1. displacement of H₂O from neutral [PdCl₂(H₂O)₂] by Cl⁻ in water to give the [PdCl₃(H₂O)]⁻ anion: LC-ωPBE-D3(BJ)/SMD//B3LYP-D4 with no outer waters (remark: the same calculation in ωB97M-V/SMD missed its lab check; the method's mean absolute error on like measurements is 8.8 log units) log10 of the binding constant at 25 °C 10.0
2. the aqueous equilibrium [Hg(H2O)6]²⁺ + C3H3N2⁻ ⇌ [Hg(C3H4N2)(OH)(H2O)]⁺ + 4 H2O, ligand, in any protonation state: imidazole: PBE0-D3(BJ)/SMD//B3LYP-D4 with no outer waters (remark: the same calculation in ωB97M-V/SMD missed its lab check; the method's mean absolute error on like measurements is 8.8 log units) log10 of the binding constant at 25 °C 33.9
3. the aqueous equilibrium [Bi(H2O)8]³⁺ + CH2N5⁻ ⇌ [Bi(CH3N5)(OH)(H2O)5]²⁺ + 2 H2O, ligand, in any protonation state: 5-aminotetrazolate: ωB97M-V/SMD//B3LYP-D4 with no outer waters (remark: this method missed its lab check; the method's mean absolute error on like measurements is 8.1 log units) log10 of the binding constant at 25 °C 9.7, standard Gibbs energy of reaction at 25 °C -55.3 kJ/mol
4. conversion of aqueous [Mn(H₂O)₆]²⁺ to [Mn(C₅H₇O₂)(H₂O)₄]⁺ with uptake of one C₅H₇O₂⁻ and loss of 2 H₂O, ligand, in any protonation state: acetylacetonate: ωB97M-V/SMD//B3LYP-D4 with no outer waters (remark: this method missed its lab check; the method's mean absolute error on like measurements is 8.1 log units) log10 of the binding constant at 25 °C 13.4, standard Gibbs energy of reaction at 25 °C -76.7 kJ/mol
5. reaction [Cu(C₂H₈N₂)(H₂O)₃]²⁺ + C₂H₈N₂ ⇌ [Cu(C₂H₈N₂)₂(H₂O)₂]²⁺ + H₂O in aqueous solution, ligand, in any protonation state: ethylenediamine: ωB97M-V/C-PCM//B3LYP-D4 with no outer waters (remark: the same calculation in ωB97M-V/SMD missed its lab check) log10 of the binding constant at 25 °C 17.9
6. [In(H₂O)₆]³⁺(aq) + C₆H₅O⁻(aq) ⇌ [In(C₆H₅O)(H₂O)₅]²⁺(aq) + H₂O, ligand, in any protonation state: phenolate: r²SCAN-D4/SMD//B3LYP-D4 with no outer waters (remark: the same calculation in ωB97M-V/SMD missed its lab check; the method's mean absolute error on like measurements is 8.8 log units) log10 of the binding constant at 25 °C 14.5
7. equilibrium in water between reactants [Cu(H₂O)₄]⁺ + C₃H₃NS and products [Cu(C₃H₃NS)(H₂O)₃]⁺ + H₂O, ligand, in any protonation state: thiazole: r²SCAN-D4/SMD//B3LYP-D4 with no outer waters (remark: the same calculation in ωB97M-V/SMD missed its lab check; the method's mean absolute error on like measurements is 8.8 log units) log10 of the binding constant at 25 °C 5.5
8. the aqueous equilibrium [SnF3(H2O)3]⁺ + F⁻ ⇌ [SnF4(H2O)2] + H2O: r²SCAN-D4/SMD//B3LYP-D4 with 12 explicit outer waters (remark: the same calculation in ωB97M-V/SMD missed its lab check; the method's mean absolute error on like measurements is 1.9 log units) log10 of the binding constant at 25 °C 4.6
9. conversion of aqueous [Pb(H₂O)₆]²⁺ to [Pb(C₃H₄N₂)(OH)(H₂O)₂]⁺ with uptake of one C₃H₃N₂⁻ and loss of 3 H₂O, ligand, in any protonation state: pyrazole: PBE0-D3(BJ)/SMD//B3LYP-D4 with 12 explicit outer waters (remark: the same calculation in ωB97M-V/SMD missed its lab check; the method's mean absolute error on like measurements is 2.2 log units) log10 of the binding constant at 25 °C 8.1
10. the aqueous equilibrium [Ga(H2O)6]³⁺ + C2H8N2 ⇌ [Ga(C2H8N2)(H2O)4]³⁺ + 2 H2O, ligand, in any protonation state: ethylenediamine: PBE0-D3(BJ)/SMD//B3LYP-D4 with no outer waters (remark: the same calculation in ωB97M-V/SMD missed its lab check; the method's mean absolute error on like measurements is 8.8 log units) log10 of the binding constant at 25 °C 19.4
11. [MnF(H₂O)₅]⁺(aq) + F⁻(aq) ⇌ [MnF₂(H₂O)₄](aq) + H₂O: ωB97M-V/C-PCM//B3LYP-D4 with no outer waters (remark: the same calculation in ωB97M-V/SMD missed its lab check) log10 of the binding constant at 25 °C 11.8
12. the aqueous equilibrium [Fe(H2O)6]³⁺ + C2H4NO2⁻ ⇌ [Fe(C2H4NO2)(H2O)4]²⁺ + 2 H2O, ligand, in any protonation state: acetohydroxamate: r²SCAN-D4/SMD//B3LYP-D4 with 12 explicit outer waters (remark: the same calculation in ωB97M-V/SMD missed its lab check; the method's mean absolute error on like measurements is 1.9 log units) log10 of the binding constant at 25 °C 13.3
13. [Cu(H₂O)₆]²⁺ + C₂H₈N₂ = [Cu(C₂H₈N₂)(H₂O)₃]²⁺ + 3 H₂O (aqueous), ligand, in any protonation state: ethylenediamine: ωB97M-V/SMD//B3LYP-D4 with 12 explicit outer waters (remark: this method missed its lab check; the method's mean absolute error on like measurements is 1.8 log units; a structure keeps a stray imaginary mode) log10 of the binding constant at 25 °C 14.0, standard Gibbs energy of reaction at 25 °C -80.1 kJ/mol
14. the aqueous equilibrium [Ga(H2O)6]³⁺ + C3H6NO2⁻ ⇌ [Ga(C3H6NO2)(H2O)4]²⁺ + 2 H2O, ligand, in any protonation state: L-alaninate: PBE0-D3(BJ)/SMD//B3LYP-D4 with no outer waters (remark: the same calculation in ωB97M-V/SMD missed its lab check; the method's mean absolute error on like measurements is 8.8 log units) log10 of the binding constant at 25 °C 23.1
15. reaction [Al(H₂O)₆]³⁺ + C₆H₅O₃⁻ ⇌ [Al(C₆H₅O₃)(H₂O)₄]²⁺ + 2 H₂O in aqueous solution, ligand, in any protonation state: maltolate: r²SCAN-D4/SMD//B3LYP-D4 with 12 explicit outer waters (remark: the same calculation in ωB97M-V/SMD missed its lab check; the method's mean absolute error on like measurements is 1.9 log units) log10 of the binding constant at 25 °C 11.7
16. reaction [Ga(H₂O)₆]³⁺ + C₂H₃O₃⁻ ⇌ [Ga(C₂H₃O₃)(H₂O)₄]²⁺ + 2 H₂O in aqueous solution, ligand, in any protonation state: glycolate: PBE0-D3(BJ)/SMD//B3LYP-D4 with no outer waters (remark: the same calculation in ωB97M-V/SMD missed its lab check; the method's mean absolute error on like measurements is 8.8 log units) log10 of the binding constant at 25 °C 11.9
17. displacement of H₂O from neutral [RuF₃(H₂O)₃] by F⁻ in water to give the [RuF₄(H₂O)₂]⁻ anion: r²SCAN-D4/SMD//B3LYP-D4 with no outer waters (remark: the same calculation in ωB97M-V/SMD missed its lab check; the method's mean absolute error on like measurements is 8.8 log units) log10 of the binding constant at 25 °C 13.6
18. conversion of aqueous [Ca(H₂O)₈]²⁺ to [Ca(C₅H₇O₂)(H₂O)₅]⁺ with uptake of one C₅H₇O₂⁻ and loss of 3 H₂O, ligand, in any protonation state: acetylacetonate: PBE0-D3(BJ)/SMD//B3LYP-D4 with 12 explicit outer waters (remark: the same calculation in ωB97M-V/SMD missed its lab check; the method's mean absolute error on like measurements is 2.2 log units) log10 of the binding constant at 25 °C 9.2
19. reaction [Cu(NH₃)(H₂O)₄]²⁺ + NH₃ ⇌ [Cu(NH₃)₂(H₂O)₄]²⁺ in aqueous solution: ωB97M-V/SMD//B3LYP-D4 with no outer waters (remark: this method missed its lab check; the method's mean absolute error on like measurements is 8.1 log units) log10 of the binding constant at 25 °C 7.8, standard Gibbs energy of reaction at 25 °C -44.6 kJ/mol
20. aqueous complexation of [Bi(H₂O)₈]³⁺ with the dianion C₆H₄O₂²⁻ yielding [Bi(C₆H₄O₂)(H₂O)₃]⁺ plus 5 H₂O, ligand, in any protonation state: catecholate: ωB97M-V/C-PCM//B3LYP-D4 with no outer waters (remark: the same calculation in ωB97M-V/SMD missed its lab check) log10 of the binding constant at 25 °C 56.4
21. reaction [Ce(H₂O)₈]³⁺ + F⁻ ⇌ [CeF(H₂O)₇]²⁺ + H₂O in aqueous solution: PBE0-D3(BJ)/SMD//B3LYP-D4 with no outer waters (remark: the same calculation in ωB97M-V/SMD missed its lab check; the method's mean absolute error on like measurements is 8.8 log units) log10 of the binding constant at 25 °C 18.5
22. the aqueous equilibrium [Cu(H2O)6]²⁺ + C2H7NO ⇌ [Cu(C2H7NO)(H2O)4]²⁺ + 2 H2O, ligand, in any protonation state: ethanolamine: ωB97M-V/SMD//B3LYP-D4 with 12 explicit outer waters (remark: this method missed its lab check; the method's mean absolute error on like measurements is 1.8 log units) log10 of the binding constant at 25 °C 7.7, standard Gibbs energy of reaction at 25 °C -44.0 kJ/mol
23. aqueous complexation reaction [In(NH₃)(H₂O)₅]3+ + NH₃ = [In(NH₃)₂(H₂O)₄]3+ + H₂O: LC-ωPBE-D3(BJ)/SMD//B3LYP-D4 with no outer waters (remark: the same calculation in ωB97M-V/SMD missed its lab check; the method's mean absolute error on like measurements is 8.8 log units) log10 of the binding constant at 25 °C 7.0
24. the aqueous equilibrium [Co(H2O)6]²⁺ + CH3S⁻ ⇌ [Co(CH3S)(H2O)5]⁺ + H2O, ligand, in any protonation state: methanethiolate: LC-ωPBE-D3(BJ)/SMD//B3LYP-D4 with no outer waters (remark: the same calculation in ωB97M-V/SMD missed its lab check; the method's mean absolute error on like measurements is 8.8 log units) log10 of the binding constant at 25 °C 15.6
25. the aqueous equilibrium [Bi(H2O)8]³⁺ + C2O4²⁻ ⇌ [Bi(C2O4)(H2O)6]⁺ + 2 H2O, ligand, in any protonation state: oxalate: ωB97M-V/SMD//B3LYP-D4 with 12 explicit outer waters (remark: this method missed its lab check; the method's mean absolute error on like measurements is 1.8 log units) log10 of the binding constant at 25 °C 12.9, standard Gibbs energy of reaction at 25 °C -73.6 kJ/mol
26. reaction [Co(NH₂OH)(H₂O)₅]²⁺ + NH₂OH ⇌ [Co(NH₂OH)₂(H₂O)₄]²⁺ + H₂O in aqueous solution, ligand, in any protonation state: hydroxylamine: ωB97M-V/SMD//B3LYP-D4 with no outer waters (remark: this method missed its lab check; the method's mean absolute error on like measurements is 8.1 log units) log10 of the binding constant at 25 °C 3.2, standard Gibbs energy of reaction at 25 °C -18.5 kJ/mol
27. reaction [Fe(H₂O)₆]³⁺ + C₅HF₆O₂⁻ ⇌ [Fe(C₅HF₆O₂)(H₂O)₄]²⁺ + 2 H₂O in aqueous solution, ligand, in any protonation state: hexafluoroacetylacetonate: LC-ωPBE-D3(BJ)/SMD//B3LYP-D4 with no outer waters (remark: the same calculation in ωB97M-V/SMD missed its lab check; the method's mean absolute error on like measurements is 8.8 log units) log10 of the binding constant at 25 °C 12.9
28. the aqueous equilibrium [Pd(H2O)4]²⁺ + C3H4N2 ⇌ [Pd(C3H4N2)(H2O)3]²⁺ + H2O, ligand, in any protonation state: imidazole: ωB97M-V/SMD//B3LYP-D4 with 12 explicit outer waters plus a DLPNO-CCSD(T) correction found without them (remark: the same calculation in ωB97M-V/SMD missed its lab check; the method's mean absolute error on like measurements is 2.3 log units; a structure keeps a stray imaginary mode) log10 of the binding constant at 25 °C 12.8
29. [Zn(H₂O)₆]²⁺ + C₂H₇NO = [Zn(C₂H₇NO)(H₂O)₄]²⁺ + 2 H₂O (aqueous), ligand, in any protonation state: ethanolamine: r²SCAN-D4/SMD//B3LYP-D4 with no outer waters (remark: the same calculation in ωB97M-V/SMD missed its lab check; the method's mean absolute error on like measurements is 8.8 log units) log10 of the binding constant at 25 °C 6.3
30. aqueous complexation of [Fe(H₂O)₆]³⁺ with the dianion C₆H₄O₂²⁻ yielding [Fe(C₆H₄O₂)(H₂O)₄]⁺ plus 2 H₂O, ligand, in any protonation state: catecholate: LC-ωPBE-D3(BJ)/SMD//B3LYP-D4 with no outer waters (remark: the same calculation in ωB97M-V/SMD missed its lab check; the method's mean absolute error on like measurements is 8.8 log units; a ligand is largely a radical, so the oxidation state is only formal) log10 of the binding constant at 25 °C 55.9
31. aqueous complexation of [Ga(H₂O)₆]³⁺ with the dianion C₆H₄O₂²⁻ yielding [Ga(C₆H₄O₂)(H₂O)₄]⁺ plus 2 H₂O, ligand, in any protonation state: catecholate: ωB97M-V/C-PCM//B3LYP-D4 with no outer waters (remark: the same calculation in ωB97M-V/SMD missed its lab check) log10 of the binding constant at 25 °C 61.1
32. reaction [Ce(HO₂)(H₂O)₇]³⁺ + HO₂⁻ ⇌ [Ce(HO₂)₂(H₂O)₅]²⁺ + 2 H₂O in aqueous solution, ligand, in any protonation state: peroxide: LC-ωPBE-D3(BJ)/SMD//B3LYP-D4 with no outer waters (remark: the same calculation in ωB97M-V/SMD missed its lab check; the method's mean absolute error on like measurements is 8.8 log units) log10 of the binding constant at 25 °C 22.8